tetragonal V3S2 [I4/mmm, No. 139] by r2SCAN+rVV10 -> V–S nearest-neighbor distance 2.40 Å
hexagonal CsMo3S3 [P63/m, No. 176] by r2SCAN -> cell volume per atom 24.3 Å3/atom
FePO4 [Pna21] by r2SCAN+U -> P–O nearest-neighbor distance 1.53 Å, Fe–O nearest-neighbor distance 1.86 Å
monoclinic AgCuO2 [C2/m, No. 12] by r2SCAN+SOC (remark: The undoped crystal's own electrons and holes change the coefficient by 10 μV/K or more up to 10²⁰ per cm³ at 300 K, up to 10²¹ at 600 K and up to 10²¹ at 900 K, and the second set's often at heavier doping and lower temperature too. Those values, of which some even have their sign reversed, hang on the overlap, and on giving electrons and holes the same relaxation time. r2SCAN can close a real gap. HSE06 gives these bands a gap of 0.83 eV) -> Seebeck coefficient α without doping (third most conductive axis, T = 300 K) 90 μV K⁻¹, Seebeck coefficient α without doping (third most conductive axis, T = 600 K) 65 μV K⁻¹, Seebeck coefficient α without doping (third most conductive axis, T = 900 K) 47 μV K⁻¹
rhombohedral InNbO3 [R-3, No. 148], p-type conduction by r2SCAN+SOC (remark: The undoped crystal's own electrons and holes change the coefficient by 10 μV/K or more up to 10¹⁸ per cm³ at 900 K, and the second set's often at heavier doping and lower temperature too. Those values hang on the gap, and on giving electrons and holes the same relaxation time. r2SCAN usually makes a gap too narrow. HSE06 gives these bands a gap of 1.53 eV) -> thermopower at 600 K for a doping level of 1e+18 cm⁻³ 513 μV K⁻¹, thermopower at 600 K for a doping level of 1e+19 cm⁻³ 317 μV K⁻¹, thermopower at 600 K for a doping level of 1e+20 cm⁻³ 140 μV K⁻¹, thermopower at 600 K for a doping level of 1e+21 cm⁻³ 39 μV K⁻¹
orthorhombic KAs [P212121, No. 19] by r2SCAN and r2SCAN+rVV10 (remark: signs depend on the cell's orientation) -> electronic EO coefficient r41^el 2.03 pm/V, electronic EO coefficient r52^el 1.17 pm/V, electronic EO coefficient r63^el 1.15 pm/V
YbCuSb2 [P4/nmm] by r2SCAN -> ΔEf -0.62 eV atom⁻¹
hexagonal YMgGa [P-62m, No. 189], p-type conduction by r2SCAN+SOC (remark: The undoped crystal's own electrons and holes change the coefficient by 10 μV/K or more up to 10²⁰ per cm³ at 300 K, up to 10²¹ at 600 K and up to 10²¹ at 900 K, and the second set's often at heavier doping and lower temperature too. Those values, of which some even have their sign reversed, hang on the overlap, and on giving electrons and holes the same relaxation time. r2SCAN can close a real gap. HSE06 gives these bands no gap) -> thermopower at 300 K for a doping level of 1e+18 cm⁻³ -16 μV K⁻¹, thermopower at 300 K for a doping level of 1e+19 cm⁻³ -16 μV K⁻¹, thermopower at 300 K for a doping level of 1e+20 cm⁻³ -14 μV K⁻¹, thermopower at 300 K for a doping level of 1e+21 cm⁻³ 25 μV K⁻¹
trigonal BaIrSbO6 [P312, No. 149] by r2SCAN (remark: without LO-TO splitting) -> top zone-centre optical mode 677 1/cm
orthorhombic Sr2MgP2 [Cmc21, No. 36] by r2SCAN+SOC -> intrinsic conductivity normalised by the relaxation time τ at 900 K 0.00024 ×10¹⁸ per Ω m s
monoclinic Ba2LaBiO6 [C2/m, No. 12], conduction electrons by r2SCAN+SOC -> peak τ-scaled power factor σS²/τ at 300 K 6.1 ×10¹⁰ W/(m K² s), peak τ-scaled power factor σS²/τ at 600 K 19 ×10¹⁰ W/(m K² s), peak τ-scaled power factor σS²/τ at 900 K 33 ×10¹⁰ W/(m K² s)
hexagonal DyCuGe [P63mc, No. 186] by r2SCAN -> ρ (I ∥ a) at 300 K 28 μΩ cm, c-axis resistivity at 300 K 91 μΩ cm